DFT results

Formula; Symmetry; Method; First-neighbor distance r(As–As) [Å]; Shortest Ti–As bond length [Å]
TiAs₂; #12; DFT (r2SCAN); 2.57; 2.60